Calculated properties

Compound & Symmetry & System & Method & Remark & Result \\
\hline
clean Mo(110) surface & - & reaction HexSH → C6H13S* + H* (by S-H scission; HexSH = hexanethiol), 1.12 nm² cell, gas at 10 Pa & transition-state theory on optB88-vdW//r²SCAN+rVV10 & r2SCAN+rVV10 missed its lab check on sticking probabilities; an upper limit; no saddle was found & lg of the reactive collision probability at the surface at 250 °C 0.0 \\
a-SiO$_{2}$ with a surface OH coverage of 4.1 per nm² & - & reaction Mo(CO)6 → Mo(CO)5* + CO at a full inhibitor layer of HCOOH (bound by HCOOH + OH* → CHO2* + H2O; 4.1 per nm²), 1.45 nm² cell & rev-vdW-DF2//r²SCAN+rVV10 & not checked against measurements; one patch of a glass that a learned potential made; the slab has a lower form & reaction energy to the adsorbed products, relative to the separated reactants 0.81 eV \\
non-crystalline InGaZnO$_{4}$ & - & O atom (bonded to 1 Ga and 3 Zn; to 2 In, 1 Ga and 1 Zn without the defect; 3.64 Å from the defect) at an O vacancy holding one H (charge +1; as H on metal; the missing O was bonded to 1 Ga and 2 Zn; nearest metals Zn at 1.9 Å, Zn at 2.1 Å, Ga at 2.1 Å, Zn at 2.8 Å and In at 3.3 Å) & HSE06 on r²SCAN geometries & such values missed their lab check; a learned potential made the glass; includes a lasting rearrangement of the glass; the sign means little, as η is near 1 & electric quadrupole coupling constant C_Q of the O-17 nucleus -3.02 MHz \\
clean Si-Co-Si trilayer-terminated CoSi$_{2}$(111) & - & C atom (bonded to H and 2 C, and to Si of the surface) of intact adsorbed acetylacetone (enol), coverage 0.91 per nm² & RPBE ΔSCF on r²SCAN+rVV10 geometries & not checked against measurements & core-level C 1s binding-energy shift (relative to C bonded to H and 2 C in gaseous Hacac, after adding the adsorbate-free surface's work function) -0.54 eV \\
breaking of the Sn-O bond in a cluster model of SnO$_{2}$, Sn(OH)$_{3}$-OSn(OH)$_{3}$, on reaction with F⁻ in the aqueous phase & - & 1 further explicit water, etchant at 1 mol/L, a path on which the metal first binds the new group & LC-ωPBE-D3(BJ)/SMD//B3LYP-D4 & this method missed its lab check; the change with temperature is unreliable; the metal has fewer neighbors than in many solids, so may react far more easily than its film; the metal may hold too few waters; with so few waters the separated reactants lie too high, so the etchant seems too reactive; ωB97M-V's barriers on metals are below measured ones; forms with a further bridge, which can be much lower, were left out & lg(k/s⁻¹) per bond from Eyring theory at 80 °C and c(etchant) = 1 mol/L 2.4 \\
non-crystalline In-Ga oxide of metal composition In:Ga = 1:1 & - & O atom (bonded to 2 In and 1 Ga at 1.84 to 2.18 Å) (the lower in coupling of 2 such), defect-free, quenched sample 3 & r²SCAN with semicore states & such values missed their lab check; a learned potential made the glass & electric quadrupole coupling constant C_Q of the O-17 nucleus 4.61 MHz \\
zinc-blende GaAs & - & gallium-site rhenium (Re$_\text{Ga}$), net spin 1 μB at charge +1 and 0 μB at charge 0 & DFT (r2SCAN) & such values missed their lab check & emission bandwidth at 0 K for electron capture by a center of charge +1 0.09 eV \\
clean AlN(10$\bar{1}$0) & - & O atom (bonded to H and C; donating an H bond to N) of intact adsorbed acetic acid, coverage 1.08 per nm² & r²SCAN ΔSCF on r²SCAN+rVV10 geometries & not checked against measurements; at best metastable, as a reacted form is lower & BE(O 1s) − BE(O 1s of O bonded to H and C in gaseous AcOH) -3.84 eV; initial-state part of the O 1s shift (relative to O bonded to H and C in gaseous AcOH) -1.90 eV; final-state (screening) part of the O 1s shift (relative to O bonded to H and C in gaseous AcOH) -1.94 eV \\
4H-SiC & - & phosphorus-vacancy pair (P$_\text{C}$–V$_\text{C}$), 4H polytype, charge -1, on the C site with 4 Si at 1.88 to 1.90 Å, atom: C with 4 Si at 1.84 to 2.29 Å, 3.0 Å from the defect & HSE06 ΔSCF on r²SCAN geometries & such values missed their lab check & C 1s binding energy shift with respect to the corresponding site in the pristine bulk -1.14 eV; C 1s core-level shift with respect to the site-averaged pristine bulk value -1.17 eV \\
supported Au_3 cluster on a single layer of MoS$_{2}$ & - & lowest form found, unreacted with the surface & rev-vdW-DF2 & the same calculation in r2SCAN+rVV10 missed its lab check & island binding energy per atom with respect to well-separated adatoms (> 0 if bound) 0.99 eV; energy required to detach a single atom from the cluster onto the bare surface as an isolated adatom 1.07 eV; formation energy per atom relative to the bulk metal 1.48 eV; cohesive energy per atom of the adsorbed cluster, including its bonding to the surface, vs. free atoms (positive = bound) 1.89 eV \\
CH$_{3}$O-covered Al-terminated RuAl(100) & - & 1.07 nm² cell & RPBE//rev-vdW-DF2 & not checked against measurements & average formation energy per adsorbate at a coverage of 0.9 nm⁻², relative to gas-phase CH$_{4}$, H$_{2}$O and H$_{2}$ 0.24 eV; average formation energy per adsorbate at a coverage of 2.8 nm⁻², relative to gas-phase CH$_{4}$, H$_{2}$O and H$_{2}$ 0.27 eV; average formation energy per adsorbate at a coverage of 5.6 nm⁻², relative to gas-phase CH$_{4}$, H$_{2}$O and H$_{2}$ 0.32 eV; average formation energy per adsorbate at a coverage of 7.4 nm⁻², relative to gas-phase CH$_{4}$, H$_{2}$O and H$_{2}$ 0.45 eV; average formation energy per adsorbate at a coverage of 8.4 nm⁻², relative to gas-phase CH$_{4}$, H$_{2}$O and H$_{2}$ 0.56 eV; average formation energy per adsorbate at a coverage of 11.2 nm⁻², relative to gas-phase CH$_{4}$, H$_{2}$O and H$_{2}$ 1.10 eV \\
dissociative ionization of gas-phase PCl$_{5}$ by electron impact to give PCl$_{4}$⁺ + Cl + 2e⁻ & - & - & r²SCAN-D4//ωB97X-D3(BJ) & not checked against measurements & thermochemical threshold E$_{th}$(0 K) 9.28 eV \\
monoclinic ZrO$_{2}$ & P2$_{1}$/c & carbon-vacancy pair (C$_\text{O}$–V$_\text{O}$), charge -1, spin 1/2, on the O site with 4 Zr at a mean 2.21 Å and the O site with 3 Zr at a mean 2.09 Å, about C1 symmetry, nucleus: Zr with 6 O at 2.10 to 2.30 Å and 1 C at 2.19 Å, 6.19 Å from the atom with the most spin & r²SCAN on HSE06 geometries & - & integrated spin magnetization in the atom's Voronoi volume 0.016 electrons \\
thermal ALD of Rh on Rh(111) from RhCp(CO)2, then chd & - & doses: 10 Pa for 2 s then 100 Pa for 10 s, with 5 s purges, chd: 1,3-cyclohexadiene & a mean-field microkinetic model on r²SCAN+rVV10//rev-vdW-DF2 (worse than guessing on published processes) & this model missed its lab check; the model has no sink for the precursor's carbon, so any that stays limits growth; the slab's lower magnetic state isn't used; self-limited growth, with solid C favoured; not yet steady & net Rh gain per ALD cycle at a substrate temperature of 200 °C 0.22 atoms/nm² \\
In-doped wurtzite GaN with In on 33.3% of cation sites & - & (0001) film at +1% biaxial strain, one quasi-random Ga32In16N48 cell & DFT (LDA) & not checked against measurements & longitudinal wave velocity along the c axis at constant electric displacement 7.05 km/s \\
isolated system of one neutral antimony atom and one neutral rhenium atom & - & lowest electronic state found, relative to the separate atoms & scalar-relativistic MP2 & not checked against measurements; lacks spin-orbit coupling, which matters here & interaction potential at an internuclear distance of 1.8 Å 7.028 eV; interaction potential at an internuclear distance of 2 Å 1.003 eV; interaction potential at an internuclear distance of 2.2 Å -1.296 eV \\
gaseous AsH2(OMe)⁺ & - & doublet, cation of: methoxyarsine & ωB97X-D3(BJ) & - & As–H interatomic distance (central atom to ligand) 1.510 Å; As-O internuclear distance 1.704 Å; θ(H–As–H) 110 °; smallest angle subtended at arsenic by its hydrogen and oxygen neighbours 102 °; ∠(H–As–O)_max 108 ° \\
a free-standing (111) film of 5 cation layers cut from polar orthorhombic (Pca21) HfO2 & - & polar axis c, at -3% biaxial strain, with 1 × (OH⁻ added on the positive face and H⁺ added on the negative face) per 42 Å² cell & r²SCAN on r²SCAN+rVV10 geometries & not checked against measurements; sensitive to the arrangement of H & vacuum level on the side the polarization points toward minus that on the opposite side 0.03 eV \\
Al(N(CH$_{3}$)$_{2}$)Cl$_{2}$* → Al(N(CH$_{3}$)$_{2}$)Cl* + Cl* on the Al-terminated Al$_{3}$Ta(110) surface & - & - & r²SCAN+rVV10//rev-vdW-DF2 & the same calculation in rev-vdW-DF2 missed its lab check; the top lies below the separated reactants or products & forward activation barrier from the adsorbed reactant 0.53 eV; transition-state energy relative to the gas-phase reactant -2.38 eV \\
bare TiN(100) & - & reaction ZnEt2 → C4H9Zn* + H* (by C-H scission, with the H going to the surface's N; ZnEt2 = diethylzinc), 1.16 nm² cell, gas at 10 Pa & transition-state theory on r²SCAN+rVV10 & this method missed its lab check on sticking probabilities; the product can fall back, so it assumes a further step that takes 1 s; the product is barely a minimum; with estimated vibrations & log₁₀ of the net reaction rate per surface site (s⁻¹) at 150 °C, side reactions ignored -15.8; log₁₀ of the net reaction rate per surface site (s⁻¹) at 250 °C, side reactions ignored -14.4; log₁₀ of the net reaction rate per surface site (s⁻¹) at 350 °C, side reactions ignored -14.2; log₁₀ of the net reaction rate per surface site (s⁻¹) at 450 °C, side reactions ignored -14.0 \\
zinc-blende GeSi & - & silicon-site tin (Sn$_\text{Si}$), in the growth that favours it most, with chemical potentials relative to the elements of 0 eV for Sn and 0 eV for Si & r²SCAN with HSE06 band edges & not checked against measurements & formation energy (charge 0, Fermi level at VBM) 0.39 eV; formation energy ΔE$_{f}$ with the Fermi level at the center of the bandgap 0.39 eV \\
cubic BN & F$\bar{4}$3m & fluorine in an interstitial position (F$_\text{i}$), charge +1, no free-carrier scattering & PBEsol (partly with r²SCAN force constants) + T-matrix and Boltzmann transport & the same calculation in r2SCAN missed its lab check on dopants that give free carriers; the defect's scattering is probably a little low; from a small supercell, whose images affect the defect strongly & defect concentration giving Δκ$_{L}$/κ$_{L}$,0 = −10% at room temperature 8.5e+18 per cm³; defect concentration giving Δκ$_{L}$/κ$_{L}$,0 = −50% at room temperature 1.3e+20 per cm³ \\
hexagonal GeO$_{2}$ & - & vacancy-vacancy pair (V$_\text{O}$–V$_\text{O}$), charge -1, spin 1/2, about C2 symmetry, nucleus: O with 2 Ge at 1.72 to 1.80 Å, 3.78 Å from the atom with the most spin, mean of 2 alike & r²SCAN on HSE06 geometries & in a test radical the isotropic part was over 25% off the all-electron value & isotropic ¹⁷O hyperfine constant A$_{iso}$ -49.7 MHz; oxygen-17 anisotropic hyperfine constant b, defined by A∥ = a + 2b -6.61 MHz \\
CH$_{3}$NCH on Si-terminated Mo$_{5}$Si$_{3}$(110) & - & - & rev-vdW-DF2 & - & net charge of the adsorbed species by Bader analysis -1.06 e; adsorption-induced work function change at a coverage of one adsorbate per 1.01 nm² -0.60 eV; highest harmonic vibrational frequency of the adsorbate 3033 cm^-1 \\
the gas-phase ion-pair formation e⁻ + IrCp(CO)(CNMe) → IrCp(CNMe)⁻ + CO⁺ + e⁻ & - & CNMe: methyl isocyanide & B2GP-PLYP-D3(BJ)//ωB97X-D3(BJ) & not checked against measurements & thermochemical threshold E$_{th}$(0 K) 15.73 eV \\
gas-phase reaction Al(OMe)3 + H2O → Al(OH)(OMe)2 + MeOH & - & - & PBE0-D3(BJ) & not checked against measurements; the saddle lies below the separated products; the reactants first form a complex; the barrier from the reactants' complex may be much higher & single-step enthalpy of the transition state relative to separated reactants at 298 K -65.6 kJ/mol; ΔS^‡ of the elementary step at 298 K and 1 bar, vs. separated reactants -143 J/(mol K) \\
interstitial O in a stack of orthorhombic Hf0.5Zr0.5O2 between TiN(111) electrodes with 5.6 more O per nm² & - & 7.5 Å from the electrode's outer plane at interface 1, in the orthorhombic Hf0.5Zr0.5O2, 6.3×10¹³ per cm² & LAK & one site in one model; only one void was searched; not checked against measurements & ΔE$_{f}$ at the gate-electrode Fermi level, O$_{2}$ molecules as reference -4.38 eV \\
Al(CH$_{3}$CH(CH$_{3}$)O)I bound to the Al termination of Al$_{3}$Ti(110) & - & - & r²SCAN+rVV10//rev-vdW-DF2 & the same calculation in rev-vdW-DF2 missed its lab check & formation energy with Al(s), CH$_{4}$(g), H$_{2}$O(g), HI(g) and H$_{2}$(g) as reference species -1.57 eV \\
otherwise H-covered Si(001)-2×1 & - & band of the umbrella of CH3 bonded to Ge (one mode per cell) at the reacting site after the step SiH3CH3(g) → SiH3* + CH3* (at the two atoms of one dimer (bare Ge and bare Ge)), 2.4 nm² cell & DFT (PBEsol) & not checked against measurements; the product may have lower forms & integrated IR absorption intensity per cell, polarised along the surface normal 3.1 km/mol \\
asymmetric 43.2° grain boundary (5 -8 4)/(-10 -2 1) (Σ35) in fluorite AuAl2 & - & - & DFT (r2SCAN) & not checked against measurements & specific grain boundary energy 1.02 J/m² \\
amorphous In-Ga-Zn oxide (In:Ga:Zn = 1:3:2) & - & O atom (bonded to 2 Ga and 1 Zn; 2.83 Å from the defect) at an O vacancy (charge +2; the missing O was bonded to 3 Ga; nearest metals Ga at 1.7 Å, Ga at 1.9 Å, Zn at 3.1 Å, Zn at 3.3 Å and Ga at 3.4 Å) & HSE06 on r²SCAN geometries & such values missed their lab check; a learned potential made the glass; includes a lasting rearrangement of the glass; the sign means little, as η is near 1 & electric quadrupole coupling constant C_Q of the O-17 nucleus -3.87 MHz \\
the gas-phase ion-pair formation e⁻ + SOCl → SO⁺ + Cl⁻ + e⁻ & - & - & r²SCAN-D4//ωB97X-D3(BJ) & not checked against measurements & thermochemical threshold E$_{th}$(0 K) 9.46 eV \\